Al4As3Sb in Amm2 by DFT-PBE → V/N 25.1 A^3/atom
Cd2AsBr in P3m1, no. 156, +0.5% biaxial strain in the (0001) plane by DFT-PBE → strain-induced change in total energy 0.372 meV atom⁻¹, average in-plane stress (tensile positive) 0.380 GPa
TiVC$_{2}$ (titanium vanadium carbide) in Pmmm by DFT-r2SCAN → calculated energy gap 0.00 eV
MoReS2Se2 in Cm, +0.8% biaxial strain in the (100) plane by PBE+D3(BJ) → maximum distance from Mo to its first-shell neighbors 2.580 Å, strain component in the direction normal to (100) -0.586 %
NaLiMg$_{2}$F$_{6}$ (sodium lithium magnesium fluoride) in Amm2, under 2.5 GPa pressure by PET-OMat-S+D3(BJ) (machine-learned potential) → V/N 10.2 A^3/atom
Sc$_{4}$InBN$_{6}$ in P3m1 by r2SCAN+rVV10 → V/N 13.3 A^3/atom
ordered Cd$_{0.2}$Mg$_{0.8}$O in I$\bar{4}$m2, under biaxial strain of -2.4% in the (001) plane, other dimensions fixed by SCAN → average electron effective mass 0.42 mₑ
GaAlN2 in P3m1 by DFT-PBE → V/N 11.2 A^3/atom
ordered Ge$_{0.5}$Si$_{0.5}$O$_{2}$ in Cmmm, (001) biaxial strain, ε = +1% by rigid-ion Morse (force field) → strain-induced change in total energy 2.518 meV atom⁻¹, average in-plane stress (tensile positive) 4.418 GPa
tetragonal PbTiO$_{3}$ in P4mm, under 8 GPa pressure by DFT-PBE → hole conductivity effective mass (directional harmonic mean) 0.453 mₑ
SnGe$_{3}$SSe$_{3}$ in R3m by DFT-r2SCAN → average electron effective mass 0.43 mₑ
Cu$_{2}$GaInO$_{4}$ (copper gallium indium oxide) in P$\bar{3}$m1 by vdW-DF-cx → V/N 12.6 A^3/atom
rock-salt ScBi in Fm$\bar{3}$m by DFT-PBEsol → V/N 26.2 A^3/atom
ordered In$_{0.25}$Ga$_{0.75}$Se in P3m1 by PET-OMAD-S+D3(BJ) (machine-learned potential) → heat of formation -0.48 eV/atom
ReSnS$_{2}$Te$_{2}$ in Imm2 by SevenNet-l3i5 (machine-learned potential) → heat of formation -0.30 eV/atom
Cu$_{3}$In$_{2}$AlO$_{6}$ (copper indium aluminum oxide) in C2/m by MACE-MPA-0 (machine-learned potential) → heat of formation -1.54 eV/atom